According to DFT-r2SCAN, an O atom (bonded to 2 In and 1 Zn; 3.35 Å from the defect) at interstitial H (charge -1; as H on metal; nearest metals In at 1.9 Å, In at 2.0 Å, In at 3.6 Å, In at 3.7 Å and In at 3.7 Å) in amorphous InGaZnO4 of low density (5.53 g/cm³) (remark: such values missed their lab check; a learned potential made the glass; usually not the lowest form at this charge) has a ¹⁷O QCC (C_Q) of 5.42 MHz and an electric-field-gradient (EFG) asymmetry η of 0.19.